First-principles data

HSE predicts that RaZn2P2 [P-3m1] (on the lattice of RaCd2P2) has a calculated band gap of 0.92 eV. r²SCAN predicts that Au5Cu3 [P4/mmm] has a calculated band gap of 0.00 eV. vdW-DF3-opt1 predicts that MgZrN2 [P3m1] has a calculated band gap of 2.21 eV. LDA gives Ca6HfS8 [Fm-3m] (+3% uniaxial strain along [111], other dimensions held) a calculated band gap of 2.10 eV. evGW@r2SCAN gives Zn3S2Se [P63mc] (at 2 GPa) a calculated band gap of 3.48 eV. r²SCAN gives CrIn12 [Im-3] (remark: not the ground state) a calculated band gap of 0.00 eV. HSE12+SOC predicts that BaSnS3 [Cmcm] has a calculated band gap of 1.23 eV. LDA predicts that CCl3F [Pnma] (at 6 GPa) has a calculated band gap of 4.94 eV. HSE predicts that Ba2SrLu4O9 [R32] (at 15 GPa) has a calculated band gap of 4.91 eV. HSE gives Zr2PtNiGe2 [R3m] a calculated band gap of 1.12 eV. r²SCAN predicts that Cd5Mg2Se7 [R3m] has a calculated band gap of 1.36 eV. GW (G0W0 from r2SCAN) gives ZnIn3AsSe4 [P1] (P1 order with 50% unlike pairs) a calculated band gap of 1.75 eV. GW (G0W0 from r2SCAN) gives C6H3Cl2NO2 [P21/m] a calculated band gap of 5.15 eV. HSE predicts that BaGd2Se3 [C2/m] (+1.6% biaxial strain in the (100) plane) has a calculated band gap of 0.00 eV. r²SCAN gives Na2GaI3 [C2/m] (C2/m order) a calculated band gap of 3.30 eV. BEEF-vdW predicts that Ge6Se5Te [C2/m] has a calculated band gap of 0.26 eV. r2SCAN+rVV10 predicts that 2H-WTe2 (+0.75% uniaxial strain along [11-20]) has a calculated band gap of 0.97 eV. Experimentally, WTe2 (1T') has a band gap of 0.06 eV (monolayer, film, epitaxial, approximate, spin-orbit gap, STS and ARPES). r2SCAN+D3(BJ) predicts that C8H18N2O4 [C2/m] (at 3 GPa) has a calculated band gap of 5.20 eV. LDA predicts that HfSnS2Te2 [Imma] has a calculated band gap of 0.00 eV. vdW-DF2 predicts that CSe2 [Pbcn] (at 3 GPa) has a calculated band gap of 1.59 eV. r²SCAN gives HfNb3C2P2 [P3m1] a calculated band gap of 0.00 eV. PBEsol+DMFT gives NbW2Mo4 [I4mm] a calculated band gap of 0.00 eV. HSE predicts that cubic KNbO3 (+3% uniaxial strain along [001]) has a calculated band gap of 2.75 eV. LDA gives lead barysilite (Pb3Si2O7) a calculated band gap of 2.41 eV.